First-principles data

r2SCAN+rVV10 run on Ni6InPdSn3Sb in #25 (remark: doubtful: it includes the strain energy of another functional's geometry) finished: alloy formation enthalpy from the Pmm2 parent compounds Ni6In2Sn3Sb and Ni6Pd2Sn3Sb = -12.39 meV/atom